DFT results

Within r²SCAN+rVV10, the band of the antisymmetric deformation of CH3 bonded to C (mixed with the antisymmetric deformation of CH3 bonded to N; scissor of CH2 bonded to C and N; 8 modes per cell) at the reacting site after the step Hf(NEtMe)4 → Hf(NEtMe)3* + NEtMe* on clean p(2×2)-reconstructed Si(100) surface with asymmetric dimers (1.2 nm² surface cell) (remark: the product may have lower forms) is found to have a ν̃_harm of the band's lowest-wavenumber component of 1446 1/cm and a position of the band's highest-lying mode in the harmonic approximation of 1494 1/cm.
Within r²SCAN+rVV10, the band of the rock of CH3 bonded to Si (the highest in wavenumber of 3 such; 2 modes per cell) at the reacting site after the step O-H* + SiMe3Cl → O-SiMe2Cl* + CH4 on SiO2 (amorphous, surface OH: 4.1 nm⁻²) (1.5 nm² surface cell) (remark: such values missed their lab check in r2SCAN+rVV10; one small patch, and a learned potential made the glass; the product may have lower forms) is found to have a ν̃_harm of the band's lowest-wavenumber component of 837 1/cm, a position of the band's highest-lying mode in the harmonic approximation of 870 1/cm, a harmonic vibrational wavenumber for light polarised along the surface normal of 848 1/cm and a harmonic IR band position for light polarized parallel to the surface of 842 1/cm.